Calculations on O₄SiTi (space group P3̄m1) (same cell size and shape as GeSiO₄) with r2SCAN meta-GGA yield a CBM effective mass of 1.16 m_0. With PBE+D3(BJ), we obtain for ordered Ga₀.₇₅Al₀.₂₅Te₀.₁₂₅Se₀.₈₇₅ (space group P3m1) (-0.5% isotropic strain within the (101̄0) plane) (remark: doubtful) a CBM effective mass of 0.37 m_0. Calculations on Al2Ga2P3As (space group Pm) with GGA-PBEsol (remark: doubtful) yield a CBM effective mass of 0.30 m_0. Calculations on GeSi₁₀Sn (space group Cm) (+2.4% biaxial (001) strain at constant perpendicular cell length) with GGA-PBEsol (remark: doubtful: the gap is so narrow that the bands may be inverted) yield a CBM effective mass of 0.29 m_0. With r2SCAN meta-GGA, we obtain for AsCa₄KO₃ (space group P6̄m2) a CBM effective mass of 0.42 m_0. With GGA-PBE, we obtain for CaCuF₄ (space group I4/mcm) a CBM effective mass of 3.11 m_0. With PW91, we obtain for B₁₂PbSn (space group P4/mmm) (remark: doubtful) a CBM effective mass of 0.27 m_0. With GGA-PBEsol, we obtain for KLiNb2O6 (space group R32) a CBM effective mass of 0.48 m_0. Calculations on C₂GaNb (space group P6₃mc) with RPBE (remark: doubtful: the gap is so narrow that the bands may be inverted) yield a CBM effective mass of 0.41 m_0. Calculations on F₇HSr₃Zn (space group Amm2) with GGA-PBEsol (remark: doubtful) yield a CBM effective mass of 1.29 m_0. With mBJ, we obtain for ScGaAl6N8 (space group C2/m) a CBM effective mass of 0.80 m_0. With DFT-LDA, we obtain for SrAg4PbO4 (space group C2) a CBM effective mass of 0.74 m_0.